At the LC-ωPBE-D3(BJ)/SMD//B3LYP-D4 level, Si-C bond breaking by HF in the water-solvated Si(OH)F2-CH3 cluster model of a low-permittivity organosilicate (3 extra explicit H2O, [etchant] = 1 M, associative pathway) (remark: this method missed its lab check; the change with temperature is unreliable) shows a log10 of the Eyring rate per bond in s⁻¹ (80 °C, 1 mol/L of etchant) of -10.5.

At the r2SCAN-D4/SMD//B3LYP-D4 level, Si(CH3)3–OH + HF·H3O⁺ (aqueous Si–O cleavage, low-k OSG cluster model) (3 additional explicit water molecules, 1 M preassociated etchant, direct pathway without adduct formation) (remark: this method missed its lab check; the change with temperature is unreliable) shows a log10 of the Eyring rate per bond in s⁻¹ (80 °C, 1 mol/L of preassociated etchant) of 2.7.